DFT results

Formula, Space group, Method, Remark, Energy of mixing from Cs2ScTlCl6 and Rb2ScTlCl6 in the Fm-3m structure [meV/atom]
CsRbScTlCl6, F-43m, PET-OMat-S+D3(BJ) (machine-learned potential), doubtful: the cell and its end members may not have kept one structure, 0.222